Calculated properties

Task: estimate the r2SCAN+rVV10 + harmonic transition-state theory on rescaled rev-vdW-DF2 geometries and vibrations result for inward transport of atomic carbon at the Al3Ti (110) facet terminated by aluminum (1.4 C atoms/nm², from its most stable site on the surface to that up to 2.15 Å deep) (remark: not checked against measurements).
Answer: log10 of the rate constant in s⁻¹ (200 °C) 7.1, log10 of the rate constant in s⁻¹ (300 °C) 8.1 and log10 of the rate constant in s⁻¹ (400 °C) 8.8